DFT results

TiSn3Se8, sheet, -0.75% uniaxial strain in its plane, at right angles to a shortest lattice vector
functional: r²SCAN+D3(BJ)
ionization potential: 6.1 eV

PbNbF6 (Fm-3m, No. 225)
functional: PET-MAD-S 1.6 (machine-learned potential)
lowest ω_opt(Γ) (< 0 if imaginary): -52.42 cm-1

Pb3CdSe4 (Amm2), at 2 GPa
functional: LDA
volume: 25 A^3/atom

TiNi5 (C2/m)
functional: MACE-MPA-0 (machine-learned potential)
volume: 12 A^3/atom